Computed values

* Al (Fm3̄m, No. 225), random substitution of aluminum by tantalum, 2.9 per 100 lattice sites: LDA on PBEsol geometries density of states at the Fermi level 0.41 states/(eV atom)
* amorphous In-Ga-Zn-O (In:Ga:Zn = 10:1:1), In atom (bonded to 6 O at 2.12 to 2.27 Å), defect-free, quenched sample 7: HSE06 on r²SCAN geometries (remark: such values missed their lab check, which had only other elements; a learned potential made the glass) C_Q (e²qQ/h) of ¹¹⁵In -177 MHz
* InP, interstitial hydrogen, charge 0, spin 1/2, about C3v symmetry, nucleus: H with 1 P at 1.46 Å, part of the defect, 4.48 Å from the atom with the most spin: DD-PBE0 on HSE06 geometries (remark: this charge is never the stable one) ¹H isotropic hyperfine coupling constant 217 MHz, ¹H anisotropic hyperfine constant b (A∥ = a + 2b) 0.71 MHz, N↑ − N↓ in the atom's Voronoi cell 0.110 electrons
* pre-reaction complex of the gas-phase protolysis AlF₃ + CH₃C(O)OH → Al(CH₃C(O)O)F₂ + HF, singlet: ωB97X-D3(BJ) ΔS with respect to the free reactants at 298 K and 1 bar -163.9 J/(mol K), sum of Hirshfeld atomic charges Σq over the fragment from reactant 1 -0.27 e
* amorphous In-Ga-Zn-O (In:Ga:Zn = 1:3:2), O atom (neighbours Ga at 1.84 Å (which has 4 O), Zn at 1.90 Å (3 O), Zn at 2.13 Å (4 O), In at 2.37 Å (6 O); 3.01 Å from the defect) at an O vacancy (charge +2; the missing O was bonded to 1 In, 1 Ga and 1 Zn; nearest metals Zn at 2.4 Å, In at 2.9 Å, Ga at 3.2 Å, Ga at 3.3 Å and Ga at 3.4 Å), 1 eV broadening, energy scale calibrated to ZnO's measured peak: LAK with a full core hole on r²SCAN geometries (remark: not checked against measurements; a learned potential made the glass) O K-edge absorption cross section at the 1st of 2 peaks 1.18 Mb, peak absorption cross section at the oxygen K edge (2nd peak out of 2) 0.39 Mb
* As vacancy near the interface of pseudomorphic Al₀.₂₅Ga₀.₇₅As on GaAs(001), 2.1 Å into the Al0.25Ga0.75As from interface 1, at a site bonded to 1 Al + 3 Ga: HSE (remark: one site in one model) net spin magnetic moment in charge state -1 0.00 μB, minimum cross-vacancy Al-Ga distance, q = -1 2.74 Å
* thermal ALD of rhodium on Rh(211) (precursor Rh(EtCp)(1,5-COD), first co-reactant O₂, second co-reactant H₂), doses: 10 Pa for 2 s then 100 Pa for 10 s then 100 Pa for 10 s, with 5 s purges, cod: 1,5-cyclooctadiene: a mean-field microkinetic model on RPBE//rev-vdW-DF2 (worse than guessing on published processes) (remark: this model missed its lab check; every site acts as a step edge in the model; the precursor already loosens a ligand as it lands; the model has no sink for the precursor's carbon, so any that stays limits growth; saturation is unsure, as dense layers rebuild the surface; etching; that may be false, as this functional puts deposition too far uphill; the outcome rests on a by-product's vapour pressure, which is very unsure; etching may be this functional's error) net per-cycle Rh growth at 400 °C -1.9 atoms/nm²
* gaseous SeMe(NEt2), name: (diethylamido)(methyl)selenium: ωB97X-D3(BJ) net atomic charge of selenium in the Hirshfeld scheme 0.09 e, Hirshfeld charge on the CH₃ ligand 0.00 e, Hirshfeld partial charge on the diethylamino group -0.08 e
* bare W(110), surface W atom (bonded to H and 10 W, and to O of the adsorbate; 0.1 Å above the adsorbate-free surface's top heavy atom) beside the adsorbed product of the step OH* → O* + H* (earlier: OH is adsorbed alone), coverage 0.88 per nm²: r²SCAN+rVV10 (remark: the product may have lower forms) internuclear distance of the tungsten-hydrogen bond 1.92 Å, W-W bond length (min) 2.72 Å, max. W-W bond distance 3.15 Å, interatomic distance of the W-O bond (substrate to adsorbate) 2.09 Å
* Ni(EtCp)2 adsorbed on Al/Ni-terminated NiAl(110) precovered with 4.9 C2H5 per nm², 1.64 nm² cell: rev-vdW-DF2 (remark: this method missed its lab check on clean surfaces) ΔE_ads (negative for stable adsorption) -0.83 eV, adsorption energy relative to that on the clean surface (positive = destabilized) 0.21 eV
* 4H-SiC (P63mc), C on Si's site next to Si on C's site, 4H polytype, charge +1, spin 1/2, on the hexagonal site of C and the quasi-cubic site of Si, about Cs symmetry, nucleus: C with 3 C at 1.64 to 1.65 Å and 1 Si at 1.84 Å, part of the defect, 1.84 Å from the atom with the most spin: PBEsol on HSE06 geometries isotropic ¹³C hyperfine coupling constant -4.06 MHz, dipolar ¹³C hyperfine coupling constant T (A∥ = a_iso + 2T) 0.75 MHz, N↑ − N↓ in the atom's Voronoi cell 0.003 electrons
* amorphous indium-zinc oxide (2:1 In:Zn), In atom (bonded to 6 O; 3.18 Å from the defect) at an O vacancy holding two H (charge 0; as two H on metals; the missing O was bonded to 4 In; nearest metals In at 1.9 Å, In at 2.1 Å, In at 2.4 Å, In at 2.6 Å and In at 3.4 Å): LAK on r²SCAN geometries (remark: such values missed their lab check, which had only other elements; a learned potential made the glass) C_Q (e²qQ/h) of ¹¹⁵In -140 MHz